Computed values

zinc blende GaN with Be on 25% of the cation sites and Hf on 25% of the cation sites, stress-free, one quasi-random Ga24Be12Hf12N48 cell
functional: r2SCAN+rVV10
remark: not checked against measurements
unit-cell parameter a: 4.485 Å